Calculated properties

monoclinic ordered TiBr0.5Cl1.5I in Pm, No. 6
functional: DFT-LDA
remark: doubtful: it includes the strain energy of another functional's geometry
E_f: -1.83 eV per atom

orthorhombic thallium copper zirconium selenide TlCuZrSe3 in Cmcm, No. 63
functional: HSE06 hybrid DFT
theoretical lowest direct band-gap energy E_dir: 1.095 eV